Simulation summary

Task: estimate the r²SCAN+rVV10 result for a (010)-oriented Ti5V3C2N2 surface (Cm) (film thickness 3.4 Å) (remark: doubtful: the cells may be in different spin or electronic states, so their differences needn't come from the stated change).
Answer: electron work function 3.66 eV

Q: What does DFT (PBEsol) give for a (101)-oriented Fe6Co2N surface (I4/mmm) (film thickness 12.3 Å)?
A: The electron work function is 4.92 eV.

Task: estimate the DFT (PBEsol) result for a (110)-oriented HfTa3Si2 surface (Fmm2) (film thickness 4.4 Å).
Answer: electron work function 4.05 eV

Q: What does HISS give for the (100) surface of CaRuSn (P4/nmm) (13.5 Å film)?
A: The electron work function is 3.67 eV.